Simulation summary

At the DFT (r2SCAN) level, Hg2BiCl (R3m, #160) shows a density of states within about 0.2 eV of the Fermi energy of 0.185 states/eV per atom and a mean Fermi velocity ⟨vF⟩ of 3.313 10⁵ m/s.
At the SCAN level, RuCoAl2 (P4/mmm) shows a density of states within about 0.2 eV of the Fermi energy of 0.441 states/eV per atom and a mean Fermi velocity ⟨vF⟩ of 4.961 10⁵ m/s.
At the DFT (PBEsol) level, HfZr2Nb2N5 (Immm, #71) (+1% equibiaxial strain in (001)) shows a density of states within about 0.2 eV of the Fermi energy of 0.403 states/eV per atom, a strain energy of 3.101 meV/atom and a mean in-plane stress σ∥ (positive = tensile) of 4.796 GPa.
According to revPBE, Ni2AuSn (Fm-3m, #225) has a density of states within about 0.2 eV of the Fermi energy of 0.590 states/eV per atom and a mean Fermi velocity ⟨vF⟩ of 6.032 10⁵ m/s.
At the DFT (PBE) level, GaAlSb2 (Cm, #8) (shear strain of +2.25% between the [100] and [010] directions) shows a density of states within about 0.2 eV of the Fermi energy of 0.400 states/eV per atom, a mean Fermi velocity ⟨vF⟩ of 9.185 10⁵ m/s, a strain energy of 1.621 meV/atom and a τ of 0.928 GPa.
At the rVV10 level, C15 TaV2 (Fd-3m) shows a density of states within about 0.2 eV of the Fermi energy of 1.319 states/eV per atom.
At the TPSS level, Sb2O4Se (C2/m, #12) (P = 6 GPa) shows a density of states within about 0.2 eV of the Fermi energy of 0.327 states/eV per atom.
At the WC level, Ti3Co3GeSi2 (P-6) shows a density of states within about 0.2 eV of the Fermi energy of 0.750 states/eV per atom.
According to DFT (PBEsol), Cd4ZnO5 (R-3m, #166) (+1.6% equibiaxial strain in (0001)) (remark: doubtful) has a density of states within about 0.2 eV of the Fermi energy of 0.034 states/eV per atom.
According to DFT (PBE), CoFe (C2/m, #12) (uniaxial strain ∥ [010]: +3%) has a density of states within about 0.2 eV of the Fermi energy of 0.878 states/eV per atom, a spin polarization P close to the Fermi level of -66.82 %, a max. atomic spin moment ms of 2.608 Bohr magnetons, a strain energy of 7.231 meV/atom and a uniaxial stress (tension positive) of 6.942 GPa. Experiment gives unstrained CoFe (Pm-3m) an ordered moment of 2.9 μB (for Fe, ordered alloy, neutron diffraction and magnetometer).
According to DFT (PBE), Mg5LaY4 (P4/mmm, #123) (uniaxial strain ∥ [100]: -1.5%) has a density of states within about 0.2 eV of the Fermi energy of 1.230 states/eV per atom, a strain energy of 0.358 meV/atom and a uniaxial stress (tension positive) of -0.323 GPa.
At the AM05+SOC level, PtNiGe2 (Pmc21, #26) shows a density of states within about 0.2 eV of the Fermi energy of 0.304 states/eV per atom.
At the DFT (r2SCAN) level, B5N3As2 (Imm2, #44) shows a density of states within about 0.2 eV of the Fermi energy of 0.025 states/eV per atom.
According to DFT (PBE), Ag3In3AuSb (Pmm2, #25) (remark: doubtful: the k-mesh, or the interpolation on it, may be too coarse) has a density of states within about 0.2 eV of the Fermi energy of 0.319 states/eV per atom.
At the LAK level, WGeSi (I4mm, #107) (+2% equibiaxial strain in (001)) shows a density of states within about 0.2 eV of the Fermi energy of 0.094 states/eV per atom.
At the DFT (PBE) level, Ba2TaSnO6 (P4/mmm, #123) (remark: doubtful) shows a density of states within about 0.2 eV of the Fermi energy of 0.101 states/eV per atom.
According to DFT (PBE), MgCdSn2Se4 (Cmmm, #65) (uniaxial strain ∥ [001]: -1.6%) has a density of states within about 0.2 eV of the Fermi energy of 0.152 states/eV per atom, a strain energy of 1.234 meV/atom and a uniaxial stress (tension positive) of -0.954 GPa.
At the WC level, NiCu (P-6m2, #187) (remark: doubtful) shows a density of states within about 0.2 eV of the Fermi energy of 0.820 states/eV per atom, a spin polarization P close to the Fermi level of -22.43 % and a max. atomic spin moment ms of 0.170 Bohr magnetons.
At the PBE+D3(BJ) level, ReSSe (P-6m2, #187) shows a density of states within about 0.2 eV of the Fermi energy of 0.870 states/eV per atom, a VRH shear modulus G of 28.81 GPa, a Young's modulus (Voigt–Reuss–Hill average) of 68.86 GPa, a C11 of 80.09 GPa, a C12 of -0.45 GPa and a C13 of 27.54 GPa.
At the DFT (PBE) level, hcp Zn (P63/mmc) (+2% uniaxial strain along [0001]) shows a density of states within about 0.2 eV of the Fermi energy of 0.189 states/eV per atom.
According to DFT (r2SCAN), PtNiSi2 (P4mm) (+3% uniaxial strain along [100]) has a density of states within about 0.2 eV of the Fermi energy of 0.250 states/eV per atom, a mean Fermi velocity ⟨vF⟩ of 5.736 10⁵ m/s, a strain energy of 3.139 meV/atom and a uniaxial stress (tension positive) of 2.688 GPa.
At the DFT (PBEsol) level, Cs2HfTiBr6 (P-3m1, #164) shows a density of states within about 0.2 eV of the Fermi energy of 0.329 states/eV per atom, a spin polarization P close to the Fermi level of -16.98 % and a max. atomic spin moment ms of 1.190 Bohr magnetons.
At the DFT (r2SCAN) level, Ga3AlN2Sb2 (Cm, #8) shows a density of states within about 0.2 eV of the Fermi energy of 0.158 states/eV per atom.
At the RPBE level, silver indium diselenide (P4/nmm, #129) shows a density of states within about 0.2 eV of the Fermi energy of 0.283 states/eV per atom.